{"compound": "hydroxylated monoclinic HfO2(-111), with 2.3 terminal OH, 2.3 bridging OH and 2.3 H2O per nm²", "system": "O atom (bonded to O and 2 Hf of the surface) of adsorbed atomic O, coverage 0.76 per nm²", "method": "r2SCAN ΔSCF on r2SCAN+rVV10 geometries", "remark": "its lab check passed, but had no case like this; less sure, as electrons probably drifted into a level that the hole pulls down", "O 1s core-level binding energy (CLBE, from the surface's pre-adsorption vacuum level, aligned to one measured peak) [eV]": 537.04, "O 1s relative binding energy (substrate line set to zero) [eV]": 2.30, "O 1s XPS shift due to final-state effects, measured from the substrate's own peak [eV]": 0.23}
{"compound": "α-cristobalite SiO2(101) slab with single (Q3) silanols at a coverage of 4.9 nm⁻²", "system": "surface O atom (bonded to Si, and to Zr of the adsorbate; 0.2 Å above the adsorbate-free surface's top heavy atom) beside the adsorbed product of the step O-Zr(MeCp)2(OMe)* + O3 → O-Zr(MeCp)(OMe)(MeCpO3)* (earlier: Zr(MeCp)2Me(OMe) binds at O-H and loses Me as CH4), coverage 0.61 × 10¹⁴ cm⁻²", "method": "PBEsol ΔSCF on r2SCAN+rVV10 geometries", "remark": "its lab check passed, but had no case like this; the product may have lower forms", "O 1s core-level binding energy (CLBE, from the surface's pre-adsorption vacuum level, aligned to one measured peak) [eV]": 537.06, "O 1s relative binding energy (substrate line set to zero) [eV]": -0.89}
{"compound": "hydroxylated α-Al2O3(0001) surface with 15.3 bridging OH groups per nm²", "system": "surface O atom (bonded to H and 2 Al, and to Al of the adsorbate; level with the adsorbate-free surface's top heavy atom) beside the adsorbed product of the step O-AlMeCl* + O3 → O-AlCl(CH2-OOOH)* (earlier: AlMe2Cl monomer binds at O-H and loses Me as CH4), coverage 0.73 × 10¹⁴ cm⁻²", "method": "PBEsol ΔSCF on r2SCAN+rVV10 geometries", "remark": "its lab check passed, but had no case like this; the product may have lower forms", "O 1s core-level binding energy (CLBE, from the surface's pre-adsorption vacuum level, aligned to one measured peak) [eV]": 536.62, "O 1s relative binding energy (substrate line set to zero) [eV]": 2.28}
{"compound": "bare wurtzite ZnO(10-10) surface", "system": "O atom (bonded to Mo) of intact adsorbed MoO2Cl2, coverage 0.75 × 10¹⁴ cm⁻²", "method": "PBEsol ΔSCF on r2SCAN+rVV10 geometries", "remark": "its lab check passed, but had no case like this; partly dissociated, with a bond stretched by over 18%; at best metastable, as a reacted form is lower; less sure, as electrons probably drifted into a level that the hole pulls down", "O 1s core-level binding energy (CLBE, from the surface's pre-adsorption vacuum level, aligned to one measured peak) [eV]": 536.49, "O 1s relative binding energy (substrate line set to zero) [eV]": 0.88}
{"compound": "hydroxylated anatase TiO2(001) surface (4.7 terminal OH/nm²)", "system": "O atom (in CH3O3S; bonded to S) of the adsorbed product of the step OH* + MeSO3H → O3SMe* + H2O, coverage 0.78 × 10¹⁴ cm⁻²", "method": "r2SCAN ΔSCF on r2SCAN+rVV10 geometries", "remark": "its lab check passed, but had no case like this; the real surface's full reconstruction is left out; the product may have lower forms", "O 1s core-level binding energy (CLBE, from the surface's pre-adsorption vacuum level, aligned to one measured peak) [eV]": 537.47, "O 1s relative binding energy (substrate line set to zero) [eV]": 1.82, "O 1s XPS shift due to initial-state effects, measured from the substrate's own peak [eV]": -0.16, "O 1s XPS shift due to final-state effects, measured from the substrate's own peak [eV]": 1.98}